Computed values

Ba13Au14Sb14 in P-3, (0001) surface; r²SCAN; work function: 1.5 eV
CsAlTa$_4$Te$_4$ in Immm; r²SCAN+rVV10; formation energy: -0.6 eV/atom
Rb$_2$MgZn$_2$Si$_2$H$_{10}$ in C2/m; r²SCAN; formation energy: -0.2 eV/atom
NaCu$_4$Cd$_7$ (211) surface in P4/mbm; GGA-PBEsol; surface energy: 0.8 J/m2
La$_2$Rh$_2$In in P4/mbm; r²SCAN; bulk modulus: 85 GPa
Nb$_3$Pd$_2$Se$_2$S$_4$ in R3m; r²SCAN; density: 6.47 g/cm³; energy above competing phases: 100 meV/atom; cohesive energy: 4.95 eV/atom; states at Fermi level: 0.62 per eV per atom
GdHfW$_3$(N$_2$)(N$_3$)$_{23}$ in P1; r²SCAN+rVV10; formation energy: 0.4 eV/atom
LiRh$_4$In$_5$ (210) surface in P4/m; r²SCAN+rVV10; surface energy: 1.3 J/m2
ordered Ge$_{0.125}$Si$_{0.875}$C in P3m1, B atom occupying a C lattice site; the study of a defect (r²SCAN+rVV10, against HSE06's band edges); defect's formation energy in mid-gap, under the growth that favours it: 1.76 eV
NdSbO4 in C2/c; r²SCAN; shear modulus: 73 GPa; Young's modulus: 188 GPa
CaScAl$_3$O$_7$ in P2$_1$/c; HSE; complexity factor of the electrons in HSE06: 1; electron mass in HSE06, in the lightest direction: 0.47 mₑ; electron mass in HSE06, in the heaviest direction: 0.60 mₑ; least vertical distance from the electrons' band to the next, near its edge, in HSE06: 1.02 eV; assured complexity factor of the electrons in HSE06: 1; assured density-of-states mass of the electrons in HSE06: 0.51 mₑ
ordered Mg$_{0.5}$Hg$_{0.5}$Ge$_{0.5}$Si$_{0.5}$As$_{0.5}$P$_{1.5}$ in P1; r²SCAN+rVV10; formation energy: -0.2 eV/atom